Q: What does rev-vdW-DF2 give for At3 Ca1 Na1 (P6_3/mmc, no. 194) (3 GPa)?
A: The computed band gap is 1.4 eV.

Q: What does r2SCAN+rVV10 give for Ni1 Zn3 (I4/mmm, no. 139)?
A: The computed band gap is 0.0 eV.

Q: What does PBEsol+D3(BJ) give for Cs2 Mg2 S4 Sr1 (C2/m, no. 12)?
A: The computed band gap is 2.8 eV.

Task: estimate the DFT (PBEsol) result for Ba3SrTa2O9 (P-3m1) (+2% biaxial strain in the (0001) plane).
Answer: computed band gap 3.3 eV